N12 gives TiSe2 in R-3m (remark: doubtful: it includes the strain energy of another functional's geometry) a formation energy of -1.04 eV per atom.
vdW-DF3-opt1 predicts that monoclinic Y3GeTe2 in C2/m, #12 (remark: doubtful: it includes the strain energy of another functional's geometry) has a formation energy of -1.38 eV per atom.
r2SCAN meta-GGA predicts that tetragonal Al5Cu2NiRu6 in P4mm, #99 has a formation energy of -0.36 eV per atom.
rev-vdW-DF2 gives hexagonal RuSrGe3 in P63/mmc, #194 (remark: doubtful: it includes the strain energy of another functional's geometry) a formation energy of -0.35 eV per atom.
DFT-LDA predicts that Sb4Se3Te3 in Immm (remark: doubtful: it includes the strain energy of another functional's geometry) has a formation energy of -0.03 eV per atom.
PET-MAD-S 1.6 (machine-learned potential) predicts that orthorhombic BaTeSe in Imm2, #44 has a formation energy of -1.51 eV per atom.
HSE06 hybrid DFT gives monoclinic BaIrO3 (barium iridate) in C2/c, #15 (remark: doubtful: it includes the strain energy of another functional's geometry) a formation energy of -1.56 eV per atom.
r²SCAN+SOC gives hexagonal RuNbZrC in P-6m2, #187 (remark: doubtful: it includes the strain energy of another functional's geometry) a formation energy of -0.49 eV per atom.
r2SCAN meta-GGA predicts that MnFe3B4 in Pc (remark: doubtful: it includes the strain energy of another functional's geometry) has a formation energy of -0.31 eV per atom.
r²SCAN+D3(BJ) predicts that monoclinic CdCaI4 in C2/m, #12 has a formation energy of -1.53 eV per atom.
rVV10 gives monoclinic WOBr2I2 in C2/m, #12 a formation energy of -1.10 eV per atom.
MACE-MPA-0 (machine-learned potential) predicts that trigonal In4Sr2Ba3 in P-3m1, #164 has a formation energy of -0.36 eV per atom.
DFT (PBEsol) gives ZrSc5Fe4Cu2 in I4/mmm a formation energy of -0.20 eV per atom.
PET-OMat-S (machine-learned potential) gives monoclinic Ti2Zr2C3 in C2/m, #12 a formation energy of -0.84 eV per atom.
r2SCAN meta-GGA gives monoclinic InIrO4 in P2/c, #13 a formation energy of -1.14 eV per atom.
RPA@r²SCAN predicts that hexagonal B6P5N in P-62m, #189 has a formation energy of -0.09 eV per atom.
r2SCAN meta-GGA predicts that orthorhombic CrRuO4 in Cmmm, #65 has a formation energy of -1.65 eV per atom.
PET-OMAD-S (machine-learned potential) gives monoclinic Y6P5Bi in C2/m, #12 a formation energy of -1.53 eV per atom.
DFT (PBEsol) gives monoclinic Ir3Ba2O8 in C2/m, #12 a formation energy of -1.48 eV per atom.
r²SCAN+rVV10 gives hexagonal PbFrCO3F in P-6m2, #187 a formation energy of -1.94 eV per atom.
SevenNet-0+D3(BJ) (machine-learned potential) predicts that tetragonal Sn2CsBr5 in I4/mcm, #140 has a formation energy of -1.34 eV per atom.
DFT-LDA predicts that a 2D slab of monoclinic TiNb2Se6 in C2/m, #12 (1 layer) (remark: doubtful: it includes the strain energy of another functional's geometry) has a formation energy of -0.88 eV per atom.
HSE06 hybrid DFT gives orthorhombic Al4Rh2Ir in Cmmm, #65 a formation energy of -1.10 eV per atom.
DFT (PBEsol) predicts that tetragonal Ir3VTi2 in P4/mmm, #123 has a formation energy of -0.71 eV per atom.